Simulation summary

[HSE06] orthorhombic BaI2: theoretical E_gap = 4.4 eV
[r2SCAN+rVV10] Ca4GeSe5 (space group P21/m): enthalpy of formation = -1.9 eV/atom
[r²SCAN] (001) Ag5Ga3Te8 surface (space group P-4, tetragonal), slab: large: r2SCAN Ead(COOH) = 0.02 eV, r2SCAN Ead(HCOO) = -0.39 eV, ΔEad(COOH) − ΔEad(HCOO) from DFT with r²SCAN = 0.41 eV
[r²SCAN] Zr2WOs3 (space group R-3m, rhombohedral): atomic volume = 17 Å3/atom
[r²SCAN] ZnSc4N3 (space group P63/mmc, hexagonal): shear modulus G = 75 GPa, Young's modulus = 191 GPa
[r2SCAN+rVV10] Y6C5 (space group C2/m), no spin: atomic volume = 19 Å3/atom
[G0W0 with spin-orbit coupling] NaLiMgSn2Se4 (space group R3m, rhombohedral): theoretical E_gap = 1.5 eV
[PBEsol] Ag (space group C2/m, monoclinic): net magnetic moment μ = 0.0 μB per atom
[r²SCAN] Ca3(AsO4)2 (space group R-3c): calculated density = 3.85 g/cm3, decomposition energy (negative if stable) = 36 meV atom⁻¹, E_coh per atom = 5.13 eV/atom [measured: Ca3(AsO4)2 (phase not stated): density 3.62 g/cm³ (described as amorphous powder)]
[r²SCAN] Zr4Hg4C3 (space group P-3m1): calculated density = 10.30 g/cm3, E_coh per atom = 4.95 eV/atom, density of states at the Fermi level = 0.333 per eV per atom
[HSE06] KBiO3 (space group R-3, rhombohedral): theoretical E_gap = 2.8 eV [measured: KBiO3 (phase not stated): band gap 2.04 eV]
[r²SCAN] W5Ge2 (space group I4/mmm), (001) surface: E_vac − EF = 4.5 eV
[r2SCAN+rVV10] (001) Sc2Zr5S13 surface (space group P-1, triclinic): surface energy = 0.3 J/m^2
[r²SCAN] Co3Ge (space group Pm-3m, cubic): net magnetic moment μ = 1.2 μB per atom
[r²SCAN] TlTi2CO2 (space group P63/mmc), (0001) surface: E_vac − EF = 2.7 eV
[r2SCAN+U+rVV10] TiGe2F8 (space group C2/m): calculated density = 3.67 g/cm3, decomposition energy (negative if stable) = 31 meV atom⁻¹
[r²SCAN] (110) Ga4As2O9 surface (space group Pmna, orthorhombic): surface energy = 1.0 J/m^2
[r²SCAN] TlAsF6 (space group R-3, rhombohedral): atomic volume = 15 Å3/atom
[r²SCAN] YIrCuIn (space group F-43m): atomic volume = 18 Å3/atom
[r2SCAN+rVV10] (100) La6CuW2O13Cl5 surface (space group P-1, triclinic): surface energy = 0.7 J/m^2
[r2SCAN+rVV10] MgAl6As4Se4 (space group I-42m, tetragonal): atomic volume = 24 Å3/atom
[r²SCAN] Ba4CaYW4N12 (space group Cmmm, orthorhombic): net magnetic moment μ = 0.0 μB per atom
[r²SCAN] CaMgAlPN4 (space group I-4, tetragonal): high-frequency dielectric constant ε∞ (r2SCAN) = 4.45
[r2SCAN+rVV10] NaLi10Ca4NbSi4S20 (space group I222, orthorhombic): calculated density = 2.37 g/cm3, decomposition energy (negative if stable) = 30 meV atom⁻¹, E_coh per atom = 4.31 eV/atom